{"compound": "monoclinic HfO2 (-111) surface after fluorination (18.3 × 10¹⁴ F atoms/cm²)", "system": "O atom (bonded to 2 O) of intact adsorbed O3, adsorbed at an areal density of 0.76/nm²", "method": "r2SCAN ΔSCF on r2SCAN+rVV10 geometries", "remark": "not checked against measurements; the surface is metastable, as it has a lower form; functionals disagree widely", "initial-state part of the O 1s shift (relative to O bonded to 2 O in gaseous O3) [eV]": 1.53}
{"compound": "amorphous SiO2 at a free-OH density of 1.4 nm⁻²", "system": "reaction Si(CH3COO)2* + CH3COOH(g) → Si(CH3COO)3* + H* (on O) at a top Si atom (originally bonded to 4 O), periodic surface cell, 1.45 nm² in area", "method": "RPBE//r2SCAN+rVV10", "remark": "not checked against measurements; a state may be metastable; another Si also takes a fifth neighbour, which the equation doesn't show; one patch of a glass that a learned potential made; the site is in a strained three-membered ring; the surface is metastable, as it has a lower form", "reaction energy for uptake of the ligand [eV]": -0.17}